Simulation summary

Within Boltzmann equation in r2SCAN+rVV10, pyrite-type CdSe₂ is found to have an off-diagonal share of the lattice thermal conductivity at 300 K from r2SCAN Boltzmann transport of 13.01 %, a highest-to-lowest directional ratio of lattice thermal conductivity κl at 300 K obtained by solving the BTE with r2SCAN force constants of 1.00, a minimum principal component of κph(300 K) from the BTE at the r²SCAN level of 1.71 W/m-K, a r2SCAN BTE mode-averaged phonon linewidth normalized by frequency at 300 K of 4.30 % and an average lattice thermal conductivity at 300 K from the Boltzmann transport equation with r2SCAN of 1.71 W/m-K.
Within Boltzmann equation in r2SCAN, tetragonal Hf₂TiO₆ [P4₂/mnm] is found to have an off-diagonal share of the lattice thermal conductivity at 300 K from r2SCAN Boltzmann transport of 8.00 %, a highest-to-lowest directional ratio of lattice thermal conductivity κl at 300 K obtained by solving the BTE with r2SCAN force constants of 1.16, a minimum principal component of κph(300 K) from the BTE at the r²SCAN level of 7.11 W/m-K, a r2SCAN BTE mode-averaged phonon linewidth normalized by frequency at 300 K of 3.20 % and an orientationally averaged κ_lat at 300 K from r2SCAN of 7.5 W/m-K.
Dy2ZrS5 [Pnma] was studied in Boltzmann equation in r2SCAN+rVV10, where its off-diagonal share of the lattice thermal conductivity at 300 K from r2SCAN Boltzmann transport equals 8.20 %, its highest-to-lowest directional ratio of lattice thermal conductivity κl at 300 K obtained by solving the BTE with r2SCAN force constants equals 1.43, its minimum principal component of κph(300 K) from the BTE at the r²SCAN level equals 2.46 W/m-K, its r2SCAN BTE mode-averaged phonon linewidth normalized by frequency at 300 K equals 1.77 % and its isotropically averaged lattice contribution to the thermal conductivity at 300 K (vdW-corrected r2SCAN) equals 3.07 W/m-K.
Within Boltzmann equation in r2SCAN, calcite-type gallium orthoborate is found to have an off-diagonal share of the lattice thermal conductivity at 300 K from r2SCAN Boltzmann transport of 2.10 %, a highest-to-lowest directional ratio of lattice thermal conductivity κl at 300 K obtained by solving the BTE with r2SCAN force constants of 1.04, a minimum principal component of κph(300 K) from the BTE at the r²SCAN level of 16.91 W/m-K, a r2SCAN BTE mode-averaged phonon linewidth normalized by frequency at 300 K of 1.09 % and an orientationally averaged κ_lat at 300 K from r2SCAN of 17.1 W/m-K.
Within Boltzmann equation in r2SCAN+rVV10, trigonal InSiS₃ [P3̄1m] is found to have an off-diagonal share of the lattice thermal conductivity at 300 K from r2SCAN Boltzmann transport of 2.69 % and a r2SCAN BTE mode-averaged phonon linewidth normalized by frequency at 300 K of 1.87 %.
chalcopyrite CdSiAs2 [I-42d] was studied in Boltzmann equation in r2SCAN, where its off-diagonal share of the lattice thermal conductivity at 300 K from r2SCAN Boltzmann transport equals 1.54 %, its highest-to-lowest directional ratio of lattice thermal conductivity κl at 300 K obtained by solving the BTE with r2SCAN force constants equals 1.11, its minimum principal component of κph(300 K) from the BTE at the r²SCAN level equals 7.09 W/m-K, its mean phonon Γ/ω (r2SCAN, 300 K) equals 1.0 % and its orientationally averaged κ_lat at 300 K from r2SCAN equals 7.61 W/m-K.
Within Boltzmann equation in r2SCAN+rVV10, MnGa2Se4 [I-4] is found to have an off-diagonal share of the lattice thermal conductivity at 300 K from r2SCAN Boltzmann transport of 1.00 % and a r2SCAN BTE mode-averaged phonon linewidth normalized by frequency at 300 K of 0.87 %.
monoclinic Cu₂CdSiSe₂S₂ [C2] was studied in Boltzmann equation in r2SCAN, where its off-diagonal share of the lattice thermal conductivity at 300 K from r2SCAN Boltzmann transport equals 2.98 %, its maximum-to-minimum directional phonon thermal conductivity ratio at 300 K from the r²SCAN functional equals 1.2, its smallest principal value of the lattice thermal conductivity tensor at 300 K calculated with the r²SCAN functional equals 2.93 W/m-K, its mean phonon Γ/ω (r2SCAN, 300 K) equals 3.4 % and its average lattice thermal conductivity at 300 K from the Boltzmann transport equation with r2SCAN equals 3.27 W/m-K.
rhombohedral Bi₈Te₃ [R3̄m] was studied in Boltzmann equation in r2SCAN+rVV10, where its off-diagonal share of the lattice thermal conductivity at 300 K from r2SCAN Boltzmann transport equals 8.54 % and its average frequency-normalised phonon broadening at 300 K from r2SCAN including dispersion interactions equals 1.4 %.
monoclinic Ag₂Ga₂TeS₃ [C2] was studied in Boltzmann equation in r2SCAN, where its off-diagonal share of the lattice thermal conductivity at 300 K from r2SCAN Boltzmann transport equals 19.17 %, its highest-to-lowest directional ratio of lattice thermal conductivity κl at 300 K obtained by solving the BTE with r2SCAN force constants equals 1.25, its minimum principal component of κph(300 K) from the BTE at the r²SCAN level equals 0.56 W/m-K, its r2SCAN BTE mode-averaged phonon linewidth normalized by frequency at 300 K equals 4.39 % and its average lattice thermal conductivity at 300 K from the Boltzmann transport equation with r2SCAN equals 0.63 W/m-K.
tetragonal BeHgSn₂As₄ [I4̄2m] was studied in Boltzmann equation in r2SCAN+rVV10, where its off-diagonal share of the lattice thermal conductivity at 300 K from r2SCAN Boltzmann transport equals 1.10 %, its κL,max/κL,min (r2SCAN+vdW, 300 K) equals 1.43, its lattice thermal conductivity along the least conductive direction at 300 K (dispersion-corrected r2SCAN) equals 4.68 W/m-K, its average frequency-normalised phonon broadening at 300 K from r2SCAN including dispersion interactions equals 1.1 % and its average lattice thermal conductivity at 300 K from the Boltzmann transport equation with r2SCAN equals 6.04 W/m-K.
Within Boltzmann equation in r2SCAN, double perovskite Ca₂FeMoO₆ is found to have an off-diagonal share of the lattice thermal conductivity at 300 K from r2SCAN Boltzmann transport of 12.12 % and a r2SCAN BTE mode-averaged phonon linewidth normalized by frequency at 300 K of 2.59 %.
orthorhombic Gd₃GaO₆ [Cmc2₁] was studied in Boltzmann equation in r2SCAN, where its off-diagonal share of the lattice thermal conductivity at 300 K from r2SCAN Boltzmann transport equals 7.00 % and its mean phonon Γ/ω (r2SCAN, 300 K) equals 2.0 %.
tetragonal AgZn₂GaSe₄ [I4̄2m] was studied in Boltzmann equation in r2SCAN, where its off-diagonal share of the lattice thermal conductivity at 300 K from r2SCAN Boltzmann transport equals 3.87 %, its highest-to-lowest directional ratio of lattice thermal conductivity κl at 300 K obtained by solving the BTE with r2SCAN force constants equals 1.06, its minimum principal component of κph(300 K) from the BTE at the r²SCAN level equals 3.01 W/m-K, its r2SCAN BTE mode-averaged phonon linewidth normalized by frequency at 300 K equals 2.14 % and its orientationally averaged κ_lat at 300 K from r2SCAN equals 3.1 W/m-K.
orthorhombic Ba₂In₂O₅ (barium indium oxide) [Ima2] was studied in Boltzmann equation in r2SCAN, where its off-diagonal share of the lattice thermal conductivity at 300 K from r2SCAN Boltzmann transport equals 13.35 %, its highest-to-lowest directional ratio of lattice thermal conductivity κl at 300 K obtained by solving the BTE with r2SCAN force constants equals 1.12, its minimum principal component of κph(300 K) from the BTE at the r²SCAN level equals 2.63 W/m-K, its r2SCAN BTE mode-averaged phonon linewidth normalized by frequency at 300 K equals 3.32 % and its orientationally averaged κ_lat at 300 K from r2SCAN equals 2.76 W/m-K.
monoclinic Mg₃Te₂Se [Cc] was studied in Boltzmann equation in r2SCAN+rVV10, where its off-diagonal share of the lattice thermal conductivity at 300 K from r2SCAN Boltzmann transport equals 1.20 %, its highest-to-lowest directional ratio of lattice thermal conductivity κl at 300 K obtained by solving the BTE with r2SCAN force constants equals 1.15, its minimum principal component of κph(300 K) from the BTE at the r²SCAN level equals 7.85 W/m-K, its r2SCAN BTE mode-averaged phonon linewidth normalized by frequency at 300 K equals 0.77 % and its average lattice thermal conductivity at 300 K from the Boltzmann transport equation with r2SCAN equals 8.56 W/m-K.
Within Boltzmann equation in r2SCAN, tetragonal Be₂SnGeP₄ [I4̄] is found to have an off-diagonal share of the lattice thermal conductivity at 300 K from r2SCAN Boltzmann transport of 0.15 %, a highest-to-lowest directional ratio of lattice thermal conductivity κl at 300 K obtained by solving the BTE with r2SCAN force constants of 1.16, a minimum principal component of κph(300 K) from the BTE at the r²SCAN level of 35.73 W/m-K, a r2SCAN BTE mode-averaged phonon linewidth normalized by frequency at 300 K of 0.26 % and an average lattice thermal conductivity at 300 K from the Boltzmann transport equation with r2SCAN of 39.44 W/m-K.
Within Boltzmann equation in r2SCAN+rVV10, rhombohedral MgZnTeSe [R3m] is found to have an off-diagonal share of the lattice thermal conductivity at 300 K from r2SCAN Boltzmann transport of 0.50 %, a highest-to-lowest directional ratio of lattice thermal conductivity κl at 300 K obtained by solving the BTE with r2SCAN force constants of 1.37, a minimum principal component of κph(300 K) from the BTE at the r²SCAN level of 11.01 W/m-K, a r2SCAN BTE mode-averaged phonon linewidth normalized by frequency at 300 K of 0.87 % and an isotropically averaged lattice contribution to the thermal conductivity at 300 K (vdW-corrected r2SCAN) of 13.7 W/m-K.
triclinic BiZrO₄ [P1̄] was studied in Boltzmann equation in r2SCAN, where its off-diagonal share of the lattice thermal conductivity at 300 K from r2SCAN Boltzmann transport equals 23.45 %, its highest-to-lowest directional ratio of lattice thermal conductivity κl at 300 K obtained by solving the BTE with r2SCAN force constants equals 1.18, its minimum principal component of κph(300 K) from the BTE at the r²SCAN level equals 2.13 W/m-K, its r2SCAN BTE mode-averaged phonon linewidth normalized by frequency at 300 K equals 3.16 % and its average lattice thermal conductivity at 300 K from the Boltzmann transport equation with r2SCAN equals 2.35 W/m-K.
rhombohedral BiSb₃Te₃ [R3̄m] was studied in Boltzmann equation in r2SCAN+rVV10, where its off-diagonal share of the lattice thermal conductivity at 300 K from r2SCAN Boltzmann transport equals 13.55 % and its r2SCAN BTE mode-averaged phonon linewidth normalized by frequency at 300 K equals 2.09 %.
Within Boltzmann equation in r2SCAN, cubic CsY(SeO₃)₂ [Pa3̄] is found to have an off-diagonal share of the lattice thermal conductivity at 300 K from r2SCAN Boltzmann transport of 29.20 %, a highest-to-lowest directional ratio of lattice thermal conductivity κl at 300 K obtained by solving the BTE with r2SCAN force constants of 1.00, a smallest principal value of the lattice thermal conductivity tensor at 300 K calculated with the r²SCAN functional of 0.97 W/m-K, a r2SCAN BTE mode-averaged phonon linewidth normalized by frequency at 300 K of 4.50 % and an average lattice thermal conductivity at 300 K from the Boltzmann transport equation with r2SCAN of 0.97 W/m-K.
rhombohedral ZnAlPSe [R3m] was studied in Boltzmann equation in r2SCAN+rVV10, where its off-diagonal share of the lattice thermal conductivity at 300 K from r2SCAN Boltzmann transport equals 0.29 %, its κL,max/κL,min (r2SCAN+vdW, 300 K) equals 1.3, its lattice thermal conductivity along the least conductive direction at 300 K (dispersion-corrected r2SCAN) equals 20.96 W/m-K, its average frequency-normalised phonon broadening at 300 K from r2SCAN including dispersion interactions equals 0.7 % and its average lattice thermal conductivity at 300 K from the Boltzmann transport equation with r2SCAN equals 25.13 W/m-K.
Within Boltzmann equation in r2SCAN, hexagonal SrAl(BO₃)F₂ [P6̄2c] is found to have an off-diagonal share of the lattice thermal conductivity at 300 K from r2SCAN Boltzmann transport of 18.61 %, a highest-to-lowest directional ratio of lattice thermal conductivity κl at 300 K obtained by solving the BTE with r2SCAN force constants of 1.15, a minimum principal component of κph(300 K) from the BTE at the r²SCAN level of 1.70 W/m-K, a r2SCAN BTE mode-averaged phonon linewidth normalized by frequency at 300 K of 4.66 % and an orientationally averaged κ_lat at 300 K from r2SCAN of 1.87 W/m-K.
Experimentally, Be2C (Fm-3m) has a thermal conductivity of 21 W/(m K) (cubic, 293 K). antifluorite diberyllium carbide was studied in Boltzmann equation in r2SCAN, where its off-diagonal share of the lattice thermal conductivity at 300 K from r2SCAN Boltzmann transport equals 1.00 %, its highest-to-lowest directional ratio of lattice thermal conductivity κl at 300 K obtained by solving the BTE with r2SCAN force constants equals 1.00, its minimum principal component of κph(300 K) from the BTE at the r²SCAN level equals 108.93 W/m-K, its mean phonon Γ/ω (r2SCAN, 300 K) equals 0.5 % and its orientationally averaged κ_lat at 300 K from r2SCAN equals 108.93 W/m-K.